Calculated properties

formula  system  functional  remark  result
O vacancy with added F near the interface of SiO<sub>2</sub> on the polar faces of 4H-SiC  2.6 Å into the amorphous SiO<sub>2</sub> from interface 1, the Si face (0001) of 4H-SiC against SiO<sub>2</sub>  DFT-HSE06  one site in one model; not checked against measurements  binding energy relative to an isolated F atom (positive if bound) with the Fermi level at the 4H-SiC valence band maximum 5.22 eV; F binding energy relative to the gas-phase atom (positive when bound, E<sub>F</sub> midway between the VBM and CBM of 4H-SiC) 4.92 eV
C_O + F near the interface of amorphous SiO<sub>2</sub> on amorphous InGaZnO<sub>4</sub>  1.7 Å into the a-InGaZnO<sub>4</sub> from interface 1  DFT-r2SCAN  one site in one model; includes a wider rearrangement of the stack; the passivant doesn't stay bonded at the defect; an unsure charge correction; not checked against measurements  E<sub>bind</sub> of F (isolated-atom reference, positive = stable against loss of the atom), same charge +3 with and without the atom 4.86 eV
V_O with added F near the a-ZrO<sub>2</sub>/a-Al<sub>2</sub>O<sub>3</sub> interface  0.1 Å into the a-Al<sub>2</sub>O<sub>3</sub> from interface 1  HISS  one site in one model; includes a wider rearrangement of the stack; a lower structure may be missing; not checked against measurements  E<sub>bind</sub> of F (isolated-atom reference, positive = stable against loss of the atom), same charge +2 with and without the atom 3.01 eV; detachment energy of fluorine as a free atom when the Fermi level lies at the valence band edge of amorphous ZrO<sub>2</sub> 3.65 eV; binding energy with respect to atomic F (positive = exothermic binding) at E<sub>F</sub> = E<sub>V</sub> + E<sub>g</sub>/2 of amorphous ZrO<sub>2</sub> 4.91 eV
O vacancy with added F near the Al<sub>2</sub>O<sub>3</sub>/Ga-terminated GaAs(001) interface  0.1 Å into the amorphous Al2O3 from interface 1, the upper cation-terminated (001) face of GaAs against Al2O3  DFT-HSE06  one site in one model; not checked against measurements  E<sub>bind</sub> of F (isolated-atom reference, positive = stable against loss of the atom), same charge -1 with and without the atom 6.07 eV
nitrogen vacancy with an added fluorine atom near the interface of Al<sub>2</sub>O<sub>3</sub> deposited on Al<sub>0.25</sub>Ga<sub>0.75</sub>N(0001)  in the Al<sub>0.25</sub>Ga<sub>0.75</sub>N, 1.5 Å away from interface 1 with Al<sub>2</sub>O<sub>3</sub>, gallium face (0001)  DFT-HSE06  one site in one model; the defect moves or rebonds away from this site; not checked against measurements  E<sub>bind</sub> of F (isolated-atom reference, positive = stable against loss of the atom), same charge +2 with and without the atom 4.54 eV; E<sub>bind</sub> of F (isolated-atom reference, positive = stable against loss of the atom), same charge +1 with and without the atom 3.28 eV; binding energy relative to an isolated F atom with the Fermi level at midgap of Al<sub>0.25</sub>Ga<sub>0.75</sub>N (positive = bound) 4.25 eV; binding energy relative to an isolated F atom with the Fermi level at the conduction band minimum of Al<sub>0.25</sub>Ga<sub>0.75</sub>N (positive = bound) 4.84 eV
•N≡Ga3 dangling bond with an added F, near the interface of Si<sub>3</sub>N<sub>4</sub> on polar-face Al<sub>0.25</sub>Ga<sub>0.75</sub>N  in the Al<sub>0.25</sub>Ga<sub>0.75</sub>N, 1.0 Å away from interface 2 with Si<sub>3</sub>N<sub>4</sub>, nitrogen face (000-1)  DFT-r2SCAN  one site in one model; the site was built around H, so may be tight; a lower structure may be missing; a nearby site is lower; a lower state of another sort isn't counted; not checked against measurements  E<sub>bind</sub> of F (isolated-atom reference, positive = stable against loss of the atom), same charge 0 with and without the atom 2.10 eV; energy released on binding a free F atom when E<sub>F</sub> lies at the top of the Al<sub>0.25</sub>Ga<sub>0.75</sub>N valence band 2.10 eV
Sn_Ga + F near the interface of amorphous HfO<sub>2</sub> on amorphous InGaZnO<sub>4</sub>  1.1 Å into the a-InGaZnO<sub>4</sub> from interface 1  DFT-r2SCAN  one site in one model; a lower state of another sort isn't counted; includes a wider rearrangement of the stack; not checked against measurements  E<sub>bind</sub> of F (isolated-atom reference, positive = stable against loss of the atom), same charge +1 with and without the atom 2.90 eV; binding energy with respect to atomic F (positive = exothermic binding) at E<sub>F</sub> = E<sub>V</sub> + E<sub>g</sub>/2 of amorphous InGaZnO<sub>4</sub> 2.90 eV; binding energy of F relative to a free F atom (positive if bound), Fermi level at the CBM of amorphous InGaZnO<sub>4</sub> 3.63 eV
O vacancy with added F near the Al<sub>2</sub>O<sub>3</sub>/As-terminated In<sub>0.5</sub>Ga<sub>0.5</sub>As(001) interface  a-Al<sub>2</sub>O<sub>3</sub>, 1.8 Å from interface 1 = upper As-terminated In<sub>0.5</sub>Ga<sub>0.5</sub>As(001) surface in contact with Al<sub>2</sub>O<sub>3</sub>  HISS  one site in one model; the carrier is trapped on other atoms nearby; not checked against measurements  E<sub>bind</sub> of F (isolated-atom reference, positive = stable against loss of the atom), same charge +1 with and without the atom 6.77 eV
V_O with added F near the a-Al<sub>2</sub>O<sub>3</sub>/a-SiO<sub>2</sub> interface  2.6 Å into the a-Al<sub>2</sub>O<sub>3</sub> from interface 1  HISS  one site in one model; a nearby site is lower; a lower state of another sort isn't counted; a lower structure may be missing; not checked against measurements  detachment energy of fluorine as a free atom when the Fermi level lies at the valence band edge of amorphous Al<sub>2</sub>O<sub>3</sub> 3.27 eV; binding energy with respect to atomic F (positive = exothermic binding) at E<sub>F</sub> = E<sub>V</sub> + E<sub>g</sub>/2 of amorphous Al<sub>2</sub>O<sub>3</sub> 6.52 eV
Ga DB (N_3 back-bonds) with added F, Si<sub>3</sub>N<sub>4</sub> on polar GaN, near-interface  in the GaN, 0.6 Å away from interface 1 with Si<sub>3</sub>N<sub>4</sub>, gallium face (0001)  DFT-HSE06  one site in one model; the site was built around H, so may be tight; a lower structure may be missing; the passivant also bonds to other atoms; not checked against measurements  E<sub>bind</sub> of F (isolated-atom reference, positive = stable against loss of the atom), same charge 0 with and without the atom 6.12 eV; binding energy relative to an isolated F atom with the Fermi level at midgap of GaN (positive = bound) 5.08 eV
an O vacancy with added F near the interface of amorphous HfO2 on amorphous SiO2  2.0 Å into the amorphous HfO2 from interface 1  HISS  one site in one model; not checked against measurements  binding energy of F relative to a free F atom (positive if bound), Fermi level at the CBM of amorphous HfO<sub>2</sub> 3.49 eV
Se vacancy with added F near the interface of amorphous Al<sub>2</sub>O<sub>3</sub> on monolayer WSe<sub>2</sub>  z = 1.6 Å into the WSe<sub>2</sub> monolayer, with z = 0 at interface 1  HISS  one site in one model; not checked against measurements  binding energy (positive if bound) relative to a free F atom, Fermi level at the CBM of monolayer WSe<sub>2</sub> 5.91 eV